Calculated properties

Ti(N(CH3)2)2(CH3)Cl adsorbed on Al-terminated Al3Ti(110) was studied in rev-vdW-DF2, where its d_min(Ti_ads-Ti_surf) equals 2.79 Å, its smallest bond length between Ti of the adsorbate and Al of the surface equals 2.79 Å, its smallest bond length between C of the adsorbate and Al of the surface equals 2.19 Å, its smallest bond length between N of the adsorbate and Al of the surface equals 1.98 Å, its smallest bond length between Cl of the adsorbate and Al of the surface equals 2.44 Å and its Ti–C bond length in the adsorbate equals 2.31 Å. Within rev-vdW-DF2, TiCl₂/γ-TiAl(110) (Al-terminated) is found to have a d_min(Ti_ads-Ti_surf) of 2.62 Å, a smallest bond length between Ti of the adsorbate and Al of the surface of 2.83 Å, a smallest bond length between Cl of the adsorbate and Al of the surface of 2.49 Å and a Ti–Cl bond length in the adsorbate of 2.34 Å. Within rev-vdW-DF2, Ti(N(CH3)2)2Cl2 adsorbed on Si-terminated C54-TiSi2(111) is found to have a d_min(Ti_ads-Ti_surf) of 2.79 Å, a smallest bond length between Ti of the adsorbate and Si of the surface of 2.79 Å, a smallest bond length between N of the adsorbate and Si of the surface of 1.85 Å, a r_max(Ti–N), adsorbate-internal bonds of 2.30 Å, a r_max(C–N), adsorbate-internal bonds of 1.49 Å and a r_max(Ti–Cl), adsorbate-internal bonds of 2.27 Å.